TaIr, (101) film, about 11 Å thick ({210} on the underlying cubic axes), with Rh for the outermost Ir
functional: HSE06 hybrid DFT
mean density of states in a window of roughly ±0.2 eV centred on EF: 0.708 states/eV per atom